Simulation summary

r²SCAN+rVV10 run on short-circuited TiN(111)/Al0.67Sc0.33N(0001)/TiN(111) capacitor with a wurtzite film and Ti-terminated electrodes, 8 cation planes thick, ordered alloy with zigzag chains of the rarer cation, rock-salt TiN strained to fit the film, abrupt single-domain model, with Hf in place of all the outermost cations at its top interface, polarized away from the top interface (remark: not checked against measurements; the electrode is strained by up to 5.6%) finished: shift in the top-electrode electron injection barrier, referenced to the stoichiometric interface = 0.04 eV
r²SCAN run on amorphous Ga2O3, O atom (bonded to 4 Ga; 2.78 Å from the defect) at an O vacancy holding one H (charge -1; as H on metal; the missing O was bonded to 3 Ga; nearest metals Ga at 1.4 Å, Ga at 1.5 Å, Ga at 2.6 Å, Ga at 2.8 Å and Ga at 3.4 Å) (remark: not checked against measurements; a learned potential made the glass; the structure isn't a minimum in HSE06; metals trap two of the electrons; without the cell's charged background, about 0.2 eV higher per unit of positive charge; with the core hole its sign may differ) finished: initial-state contribution to the O 1s binding energy shift from the average over O atoms in the defect-free film = 0.61 eV, O 1s binding energy shift in the initial-state approximation, relative to the same atom without the defect = -0.19 eV
r²SCAN on PBEsol geometries run on rhodium monosilicide (Pnma, #62), randomly distributed C interstitials, concentration of 6.0 per 100 host sites (remark: the interstitials may not be on their most stable site; a cell changed shape, which a film might not allow) finished: estimated relative weight of Si states in the Fermi-level PDOS = 12 %, estimated relative weight of Rh states in the Fermi-level PDOS = 81 %, estimated relative weight of C states in the Fermi-level PDOS = 7 %
r²SCAN run on interfacial Ag at coincident Ru(0001)/TaN(0001) (WC type, Ta-terminated), substituting for Ru 3.3 Å from the interface plane, one solute atom per 1.01 nm², matched at 16:13 surface cells, rotated by 13.9°, TaN strained by 2.2% and 2.2% (remark: not checked against measurements; an idealized interface, with no sites tried inside the TaN) finished: energy of the segregated solute minus that of the solute on a substitutional site in bulk Ru = -0.23 eV
r²SCAN run on hexagonal lanthanum(III) oxide, N-on-O substitution next to a Si-on-La substitution (NO–SiLa), charge +3, at a 4-fold site of O, C1 symmetry, local vibrational mode: the highest of 5, mainly a stretch of O-N (remark: its lab check passed, but had no case like this) finished: wave number within the harmonic approximation = 1076 1/cm, harmonic vibrational frequency with the defect's ¹⁴N replaced by ¹⁵N = 1057 1/cm, harmonic vibrational frequency with ¹⁸O substituted for ¹⁶O at an O site 1.37 Å from the defect N atom = 1051 1/cm
rev-vdW-DF2 run on Ru(Me-amd)2(CO)2 adsorbed on Al-terminated RuAl(100) precovered with 14.9 Al per nm², 1.61 nm² cell, Me-amd: N,N'-dimethylacetamidinate (remark: the surface itself rearranges; the layer is metastable) finished: sum of net atomic Bader charges over the adsorbate = -3.27 e, adsorbate-induced work function change = -0.72 eV, largest harmonic frequency of the adsorbed species = 3050 1/cm
LDA run on polar orthorhombic (Pca21) HfO2 with Er on 6.25% of the cation sites and compensating vacancies on 1.56% of the O sites, (001) film at +2% biaxial strain, one quasi-random Hf30Er2O63 cell, uniform polarization reversal with the polar and spacer layers swapping roles (remark: the same calculation in r2SCAN+rVV10 missed its lab check; probably an upper bound; real films switch at far lower fields) finished: forward intrinsic coercive field (maximum-slope estimate from the switching path) = 34.1 MV/cm, backward-switching intrinsic E_c, from the steepest gradient of the energy–polarization path = 38.1 MV/cm
PBEsol run on wurtzite GaN with Be on 8.33% of the cation sites and Hf on 8.33% of the cation sites, stress-free, one quasi-random Ga40Be4Hf4N48 cell, single domain (remark: not checked against measurements) finished: e33 piezoelectric coefficient = 0.94 C/m², e31 piezoelectric coefficient = -0.43 C/m², e15 piezoelectric coefficient = -0.26 C/m², e31,f piezoelectric coefficient of a substrate-clamped film = -0.72 C/m²
r²SCAN on HSE06 geometries run on ferroelectric orthorhombic hafnium dioxide, F-on-O substitution next to a Zr-on-Hf substitution (FO–ZrHf), charge 0, spin 1/2, on the O site with 3 Hf at a mean 2.10 Å, about C1 symmetry, nucleus: Hf with 7 O at 2.05 to 2.23 Å, 3.38 Å from the atom with the most spin (remark: hardly checked against measurements for such a metal; the electron may be partly the host's own; the isotropic part lacks core polarization) finished: isotropic hyperfine coupling constant of ¹⁷⁷Hf = 22.1 MHz, dipolar ¹⁷⁷Hf hyperfine coupling constant T (A∥ = a_iso + 2T) = -0.81 MHz
HSE06 on r²SCAN geometries run on amorphous Ga-Zn oxide (Ga:Zn = 2:1), Ga atom (neighbours O at 1.83, 1.88 and 1.90 Å; nearest metal Ga at 2.72 Å; 1.77 Å from the defect) with the most spin in its sphere at an O vacancy holding one H (charge 0; as H on metal; the missing O was bonded to 2 Ga and 2 Zn; nearest metals Ga at 1.8 Å, Ga at 2.0 Å, Zn at 2.1 Å, Zn at 2.7 Å and Zn at 2.8 Å) (remark: a learned potential made the glass; this form is never the stable one in HSE06) finished: s-orbital spin population in the atom's PAW sphere = 0.153 electrons, p component of the local spin magnetization in the PAW sphere = 0.120 electrons, on-site d spin population (PAW sphere) = 0.008 electrons
rev-vdW-DF2 run on bare (111)-oriented silver surface, ordered monolayer of the sulfonic acid C10H5F17O3S (R-SO3H → RSO3* + ½ H2, R = 1H,1H,2H,2H-perfluorodecyl), Γ = 2.78 molecules nm⁻², 1/cell (remark: this kind of calculation missed its lab check; such changes were mostly too negative) finished: work function shift ΔΦ on coating = 0.92 eV
LDA on r²SCAN+rVV10 geometries run on short-circuited CoAl(001)/Zn0.67Mg0.33O(0001)/CoAl(001) capacitor with a wurtzite film and Al-terminated electrodes, 8 cation planes thick, ordered alloy with zigzag chains of the rarer cation, CsCl-type CoAl strained to fit the film, single domain (remark: the same calculation in HSE06 missed its lab check; an interface reacted; sensitive to the k-mesh; carriers spilled into the film in r2SCAN+rVV10, so barriers and fields reflect a pinned band edge, not the interface) finished: electron SBH at the interface on the tail side of the polarization vector = -0.47 eV, conduction-band offset from the electrode Fermi level (P toward the interface) = -0.69 eV, E_F − E_V at the interface that the polarisation points away from = 2.14 eV, hole barrier height for polarization directed toward the interface = 2.35 eV
RPBE run on elemental tantalum (Im-3m, #229), vanadium on a lattice site next to the vacancy, minimum-energy geometry along the jump path (remark: a rival form or path lies close; the same calculation in PBEsol missed its lab check) finished: lowest principal value of the force dipole tensor (positive when it dilates the crystal) = -15.0 eV, second-largest principal component of the elastic dipole tensor (positive if the defect expands the lattice) = -15.0 eV, maximum eigenvalue of the elastic dipole tensor P_ij (positive = expansive) = -14.8 eV
DD-PBE0 on r²SCAN geometries run on a-SiOₓ with x = 1.75 and one extra Rh atom, q = +2, E_F = E_g/2 above the VBM, average of the lowest-energy sites of all cells (remark: not checked against measurements; the glass is a bond-switching model) finished: solution energy referenced to the isolated Rh atom = 1.05 eV
r²SCAN run on elemental silicon (Fd-3m, #227), 90° Shockley partial dislocation with an La interstitial, Burgers vector 1/6⟨112⟩, line along ⟨110⟩, glide plane (111), core structure: glide set, with the single-period reconstruction, one defect per 15.4 Å of line (remark: this method missed its lab check; the clean core has a lower form, which was corrected for) finished: defect–dislocation binding energy for q = +1, positive for attraction = 2.80 eV
TASK run on O vacancy complexed with added fluorine near the interface of a Si4O5N2 film with its Si(001) substrate, in the amorphous Si4O5N2, 4.7 Å away from interface 1 (remark: one site in one model; shallow levels aren't counted; its depth differs with its charge) finished: stable charge state at the Si VBM = 1 e, equilibrium charge state at E_F = E_C in Si = 0.00 e
r²SCAN run on amorphous In-Ga-Zn oxide (In:Ga:Zn = 1:4:1), In atom (bonded to 6 O; 3.99 Å from the defect) at interstitial H (charge -1; as a hydroxyl; nearest metals Ga at 2.4 Å, Ga at 2.5 Å, In at 2.5 Å, Ga at 3.3 Å and Ga at 3.5 Å) (remark: not checked against measurements; a learned potential made the glass; the structure isn't a minimum in HSE06; metals trap two of the electrons, and in HSE06 such forms are almost never as stable as charge +1; includes a lasting rearrangement of the glass; without the cell's charged background, about 0.2 eV higher per unit of positive charge; with the core hole its sign may differ) finished: initial-state contribution to the In 1s binding energy shift from the average over In atoms in the defect-free film = -0.28 eV, In 1s binding energy shift in the initial-state approximation, relative to the same atom without the defect = -0.07 eV
r²SCAN molecular dynamics run on antimony tritelluride, knocked-on antimony atom, tetradymite, 140-atom cell, T = 0 K, lattice relaxed with r2SCAN+rVV10, knock-on atom with 6 Te neighbours, launched along [-1 0.13 0.87 0.07], 18° from pointing straight at a bonded neighbour, 0.9 Å miss distance from the Te atom 2.8 Å ahead (remark: not checked against measurements) finished: minimum recoil energy to leave any persistent lattice defect = 31.1 eV, threshold displacement energy for Frenkel pair formation (not necessarily involving the struck atom) = 31.1 eV
harmonic transition-state theory on rev-vdW-DF2 run on AlI3(ads) → AlI2(ads) + I(ads) on Al3Ti(110) (Al termination, F precoverage 15.0 nm⁻²), 1.4 nm² of surface per periodic cell (remark: this method missed its lab check on clean surfaces' barriers; the layer has a lower arrangement that the search missed; the surface itself rearranges; the layer rearranges into a higher form than its reference, and a lower one may exist; may include a further rebuilding of the surface; any barrier to entering the layer is left out; only an estimate, as no saddle converged; may be too fast, as any rise to the separated fragments isn't counted) finished: log10 of the reactive sticking probability at 300 °C, assuming no blocking by the layer = -7.1
LAK on r²SCAN geometries run on amorphous oxide of Ga and Zn in the atomic ratio 1:2, O atom (bonded to 2 Ga and 1 Zn at 1.84 to 1.95 Å) (the lower in coupling of 2 such), defect-free, melt-quenched sample 4 (remark: such values missed their lab check; a learned potential made the glass) finished: ¹⁷O quadrupolar coupling constant C_Q = 3.51 MHz
LAK on r²SCAN geometries run on amorphous In-Zn oxide (In:Zn = 2:1), O atom (bonded to 2 In and 2 Zn at 2.04 to 2.24 Å), defect-free, quenched sample 7 (remark: such values missed their lab check; a learned potential made the glass) finished: ¹⁷O quadrupolar coupling constant C_Q = 1.78 MHz
LDA run on polar orthorhombic (Pca21) ZrO2 with Ca on 3.12% of the cation sites and W on 3.12% of the cation sites, stress-free, one quasi-random Zr30CaWO64 cell, single domain, axis 1 the long one and 3 along the polarization as counted from fluorite (remark: not checked against measurements) finished: stiffness tensor element c11 = 383 GPa, stiffness tensor element c22 = 381 GPa, stiffness tensor element c33 = 360 GPa, stiffness tensor element c23 = 129 GPa, stiffness tensor element c13 = 122 GPa, stiffness tensor element c12 = 157 GPa
optB88-vdW//rev-vdW-DF2 run on H loss from BH2N(C(CH3)(NCH3))(CH3)* to give BHN(C(CH3)(NCH3))(CH3)* + H* on the Ru(10-15) facet (remark: the same calculation in rev-vdW-DF2 missed its lab check; a lower, chelated state may have been missed) finished: forward activation barrier from the adsorbed reactant = 0.18 eV
r²SCAN with a full core hole run on amorphous In-Ga oxide (In:Ga = 1:5), O atom (neighbours Ga at 1.86 Å (which has 4 O), Ga at 1.92 Å (3 O), Ga at 1.98 Å (5 O); 2.4 Å from the defect) at an O vacancy (charge 0; the missing O was bonded to 1 In and 2 Ga; nearest metals In at 1.4 Å, Ga at 1.5 Å, Ga at 2.5 Å, In at 3.4 Å and Ga at 3.6 Å), 1 eV broadening, energy scale calibrated to ZnO's measured peak (remark: not checked against measurements; a learned potential made the glass) finished: O K-edge absorption intensity at the top of peak 1 of 3 (as a cross section) = 1.16 Mb, O K-edge XAS peak cross-section (peak 2 of 3) = 1.07 Mb, oxygen K-edge X-ray absorption cross section at peak 3 of 3 = 0.62 Mb